Simulation summary

DFT (r2SCAN) gives the lithium titanium sulfide Li$_2$TiS$_3$ (No. 12) a compression modulus of 54 GPa. G0W0@r2SCAN gives Cs6 Hf1 O8 Rb2 Sn1 (No. 4) (start: r²SCAN) a smallest direct quasiparticle gap from G0W0 on top of r2SCAN of 4.91 eV and an energy difference between the lowest direct and fundamental quasiparticle gaps (G₀W₀, r²SCAN starting point) of 0.06 eV.